With PBE, we obtain for Zr₃Mn₃Bi₂ [R32] (spins alternating (0001) planes) a net magnetic moment of 0.00 μB/atom. Calculations on Mn3Fe3GaGe [P4mm] (+1.5% biaxial strain in the (001) plane) with r2SCAN yield a net magnetic moment of 2.03 μB/atom.